According to HSE06 hybrid DFT, a Be substitutional on B next to a C substitutional on N in hexagonal boron nitride (at the measured lattice, charge 0, spin 1, about C2v symmetry, nucleus: B with 3 N at 1.41 to 1.47 Å, 3.05 Å from the atom with the most spin, mean of 2 alike) (remark: the ground state is unsure; in a test radical the isotropic part was over 25% off the all-electron value) has an isotropic component of the boron-11 hyperfine interaction of -1.69 MHz and a ¹¹B anisotropic hyperfine constant b (A∥ = a + 2b) of 0.54 MHz.